Computed values

formula  symmetry  case  method  remark  result
HfC  P63mc  N substituting for C (4-fold site), 1 in 16  GGA-PBEsol  doubtful: the moment doesn't fit the electron count, so bands are partly filled on this k-mesh  total spin moment m_s of the cell 0.664 μ_B; maximum spin magnetic moment on a single atom 0.033 μ_B
α-Ga2O3  #167  (0001) face, thickness t = 9.0 Å  SCAN  doubtful: it includes the strain energy of another functional's geometry  surface energy γ 1.29 J m-2
1T-LiTiS2  P-3m1  neutral S vacancy, 36-atom cell, from the pure elements  RPBE  doubtful: it includes the strain energy of another functional's geometry  ΔE_f 3.25 eV
ordered Ge0.875Sn0.125  #156  P dopant on a Ge site (site 6 of 7), 1/28 substitution  r²SCAN  -  theoretical energy separation between the highest filled and lowest empty states 0.000 eV